First-principles data

Q: What does r2SCAN+rVV10 give for the MgTiO3(0001) (ilmenite type)–TiN(001) interface (remark: this method failed a lab check: a work of adhesion's change between two substrates)?
A: The work of separation is 0.91 J/m², the work of adhesion (at most twice the metal's surface energy) is 0.91 J/m² and the contact angle is 119 degrees.

Task: estimate the r2SCAN+rVV10 result for CuInO2(01-12) (R-3m) with a Ta(110) (Im-3m) overlayer.
Answer: shortest distance across 2.04 Å and interface dipole 0.83 eV

Q: What does hybrid DFT (HSE06) give for In-for-Si substitution at the rough interface of SiO2 with (001)-oriented Si (1.69 × 10¹⁴ atoms per square centimeter) (remark: includes band bending; an idealized interface; this method failed its lab check)?
A: The potential step from the dopant (rise of SiO2's bands against Si's) is 0.08 eV.

Task: estimate the r2SCAN+rVV10 result for BaTe(100) (Fm-3m) with a GaSe(0001) (P63/mmc) overlayer.
Answer: work of separation 0.25 J/m², shortest distance across 3.65 Å and interface dipole 0.13 eV

Task: estimate the r2SCAN+rVV10 result for TmMg(110) (Pm-3m) with a Ni5Ge3(100) (C2) overlayer.
Answer: work of separation 3.61 J/m², shortest distance across 2.48 Å and contact potential 1.00 eV

Task: estimate the r2SCAN+rVV10 with HSE06 band edges result for a vertical ZrSSe/MoSSe heterostructure of monolayers.
Answer: electron barrier from the lower sheet into the upper -1.254 eV

Task: estimate the r2SCAN+rVV10 result for the AlF3(11−20) (rhombohedral trifluoride type)–Au(111) interface (remark: this method failed a lab check: a work of adhesion's change between two substrates).
Answer: work of separation 0.25 J/m², work of adhesion (at most twice the metal's surface energy) 0.25 J/m² and contact angle 142 degrees

Q: What does r2SCAN+rVV10 give for the TiSi2(010) (C49 structure)–Sn(100) interface?
A: The work of separation is 1.50 J/m², the work of adhesion (at most twice the metal's surface energy) is 1.19 J/m², the contact angle is 0 degrees and the spacing is 2.11 Å.

Task: estimate the a dielectric-dependent hybrid+SOC result for β-AlIn0.25Ga0.75O3/β-Ga2O3 on β-Al0.25Ga1.75O3(001) (remark: this method failed a lab check: barrier for holes).
Answer: hole barrier from the first layer into the second -0.133 eV

Task: estimate the r2SCAN with HSE06 band edges result for Rh on BP(110) (remark: this method failed a lab check: a barrier's change between two contacts on one III–V crystal; this method failed a lab check: a barrier's change between two nitrides or other such compounds on Si or Ge).
Answer: electron barrier 1.48 eV and hole barrier 0.46 eV

Q: What does r2SCAN+rVV10 with HSE06 band edges give for a film of GeO2(10-10) (P3121) on Li2O(111) (Fm-3m)?
A: The valence offset (film less substrate) is -1.87 eV and the conduction offset (film less substrate) is -3.11 eV.

Task: estimate the DFT (r2SCAN) result for HfO2 with a largely disordered Ca3Nb overlayer, with 7 interfacial O atoms per nm² (remark: a learned potential made the glass; this method failed its lab check).
Answer: effective work function 3.287 eV

Q: What does r2SCAN+rVV10 with HSE06 band edges give for a Cu(110) (Fm-3m)/Nb2O5(100) (C2/c) stack (remark: this method failed a lab check: a barrier's change between two metals on one substrate)?
A: The electron barrier is 0.21 eV and the hole barrier is 3.90 eV.

Task: estimate the r2SCAN+rVV10 result for La2O3(0001) (P-3m1) with a V2AlC(0001) (P63/mmc) overlayer.
Answer: shortest distance across 2.03 Å and interface dipole 2.91 eV

Q: What does r2SCAN with HSE06 band edges give for ScPt3 on BeTe(110) (remark: this method failed its lab check)?
A: The electron barrier is 1.86 eV and the hole barrier is 0.55 eV.

Task: estimate the DFT (r2SCAN) result for substitutional C on the Si site at the C49-TiSi2(021)/Si(110) interface (1.19 × 10¹⁴ atoms per square centimeter) (remark: an idealized interface; this method failed its lab check).
Answer: shift of the electron barrier (doped less clean) 0.00 eV